Simulation summary

dissociation of adsorbed Mo((CH₃)₃CN)2Cl₂ into Mo((CH₃)₃CN)2Cl* plus Cl* on molybdenum ((110) facet) preloaded with 14.3 Zn per square nanometre, in-plane cell area 1.75 nm² by RPBE//rev-vdW-DF2 (remark: the top lies below the separated reactants or products) → transition-state level on the energy profile, with the gas-phase reactant as zero 0.81 eV